DFT results

According to r2SCAN, Reuss's bound at 300 K, Pd16B3 (space group C2/c) has a r2SCAN Reuss-averaged bulk modulus at 300 K of 162.3 GPa.

According to r2SCAN, the (211) surface of Y3Sb5O12 (space group I-43m) (remark: may be polar) has a surface energy γ of 0.93 J/m^2.

At the r2SCAN+U level, Nd3Ni2TaO9 (space group P2_1/c, No. 14) (remark: without scattering by spins) shows a κl,avg (300 K, isotopically pure, BTE, r²SCAN+U) of 2.72 W/mK.

According to r2SCAN, Nb19Ge5 (space group P2/m, No. 10) has a ΔHf of -0.30 eV/atom.

At the HSE06 with spin-orbit coupling where it matters, averaged at 300 K, over all directions level, Ag8SF6 (space group R-3, No. 148) shows a HSE06 mean hole effective mass mh* of 1.65 m₀.

At the strained cells' levels (r2SCAN, without spin-orbit coupling) level, TlGaTe2 (space group I4/mcm, No. 140) (temperature: 600, bands: hse06, carriers: electrons, doping: 19) shows a deformation potential constant E1 for electrons of 3.1 eV.

According to HSE06+D3, MgSbSe2Cl (space group P2_1/m, No. 11) has a magnetic moment of 0.00 μB/atom.

According to r2SCAN, K2HgGeTe4 (space group I-42m, No. 121) (temperature: 300) has a phonon thermal conductivity κph in the direction where it is highest, from the Boltzmann equation with r2SCAN at 300 K of 0.96 W/mK, an isotopically pure average lattice thermal conductivity at 300 K (r2SCAN, BTE) of 0.60 W/mK, a 4ph scattering rate Γ_4ph normalised by the total rate for heat-carrying modes at 300 K (BTE with r2SCAN force constants) of 15.8 %, a phonon mean free path at 50% cumulative lattice thermal conductivity at 300 K (BTE, r2SCAN) of 10.3 nm, a lattice contribution to the thermal conductivity along a at 300 K (Boltzmann transport, r2SCAN functional) of 0.41 W/mK and a lattice contribution to the thermal conductivity along b at 300 K (Boltzmann transport, r2SCAN meta-GGA) of 0.41 W/mK.

At the r2SCAN with the gap of HSE06, with independent particles level, Li3Ba2NbN4 (space group Cc, No. 9) shows a n_max at 450 nm of 2.61.

At the r2SCAN, from the Fermi surface level, LiGe (space group Cmcm, No. 63) shows a ⟨ħω_p⟩ of 5.34 eV.

According to r2SCAN, a (114)-oriented MnCoSi4 surface (space group I4_1/acd, No. 142) (treated as non-magnetic) has a surface energy γ of 2.06 J/m^2.

According to r2SCAN, ScZrNi4B4C2 (space group P4/mmm, No. 123) has a ΔHf of -0.51 eV/atom.

At the LDA level, a (10-14)-oriented Hf3VB8 surface (space group P6/mmm, No. 191) shows a work function of 4.64 eV.

At the r2SCANh level, Hg5Zn7S12 (space group I-4) shows a calculated band gap of 1.83 eV.

At the r2SCAN level, Dy6Ga3Sn7 (space group P-6, No. 174) shows a bulk resistivity at room temperature of 26.9 micro-ohm cm.

According to r2SCAN, Zn2AuInTe4 (space group I-42m, No. 121) (temperature: 300) has a phonon thermal conductivity κph in the direction where it is highest, from the Boltzmann equation with r2SCAN at 300 K of 1.14 W/mK, an isotopically pure average lattice thermal conductivity at 300 K (r2SCAN, BTE) of 1.04 W/mK, a 4ph scattering rate Γ_4ph normalised by the total rate for heat-carrying modes at 300 K (BTE with r2SCAN force constants) of 28.5 %, a phonon mean free path at 50% cumulative lattice thermal conductivity at 300 K (BTE, r2SCAN) of 16.7 nm, a lattice contribution to the thermal conductivity along a at 300 K (Boltzmann transport, r2SCAN functional) of 1.14 W/mK and a lattice contribution to the thermal conductivity along b at 300 K (Boltzmann transport, r2SCAN meta-GGA) of 1.14 W/mK.

At the r2SCAN+U level, Ca2CuO3 (space group Immm, No. 71) shows a modulus of elasticity in shear of 71 GPa and a Young's modulus E of 179 GPa.

According to r2SCAN+U, LiNiCr(PO4)2 (space group Pmn2_1, No. 31) has a maximum on-site magnetic moment of 2.43 μB, a magnetic polarization J of 0.00 T and a lowest energy among non-FM spin configurations, referenced to FM of -6 meV per magnetic atom.

According to r2SCAN, VO2F (space group Cc, No. 9) has a maximum electromechanical coupling coefficient k_t² of 59.3 %, a largest e33 over all crystal orientations of 2.97 C m⁻², a maximum effective transverse piezoelectric coefficient e31,f of 7.64 C m⁻², a piezoelectric voltage coefficient g33 along the direction of its maximum of 250.4 mV m/N, a max. harvester FoM e31,f²/ε of 80.8 GPa and a piezoelectric d coefficient for hydrostatic loading of 16.2 pC/N.

At the vdW-DF3-opt2 level, Nb4C3Cl2 (space group P-3m1, No. 164) shows a magnetic moment of 0.00 μB/atom.

At the r2SCAN+rVV10 level, Hg2TeS (space group I-42d) shows a magnetic moment of 0.00 μB/atom.

At the r2SCAN with the coupling to phonons level, TiNb4MoSn2 (space group P-4m2, No. 115) shows a r2SCAN Sommerfeld coefficient of 81.37 mJ/(mol K²).

At the r2SCAN level, Li2GeS3 (space group P6_1, No. 169) shows a vertical energy gap from the conduction band edge to the next band up of 0.57 eV, a minimum energy spacing between the highest and second-highest valence bands near the band edge of 0.11 eV, a hole effective mass in the lightest direction of 0.72 m₀, an effective hole mass mh* along the direction of largest mass of 3.73 m₀, an abs(Ev↑ − Ev↓) of 0.00 eV and an energy separation between the highest and second-highest valence bands at the VBM k-point of 0.31 eV.

According to r2SCAN, TiTaN3 (space group R-3, No. 148) has a volumetric mass density of 8.16 g/cm³, a formation energy ΔEcp relative to the most competing phases of 145 meV/atom and an E_coh of 6.73 eV/atom.